Simulation summary

CsY2Au6 in P6/mmm (compare: mixture) was studied in BEEF-vdW against the same mixture relaxed again, where its BEEF-vdW energy relative to the mixture of competing phases equals 83 meV per atom.
Zr3Ti6SbO20 in P2 (compare: mixture) was studied in BEEF-vdW against the same mixture relaxed again, where its BEEF-vdW energy relative to the mixture of competing phases equals 29 meV per atom.
RbZrTi4NbSi10As2 in Imm2 (compare: mixture) was studied in BEEF-vdW against the same mixture relaxed again, where its BEEF-vdW energy relative to the mixture of competing phases equals 41 meV per atom.